compound & symmetry & method & net spin moment [μ_B/atom] \\
\hline
Co1 Na4 O4 & P-1 & r²SCAN & 0.00 \\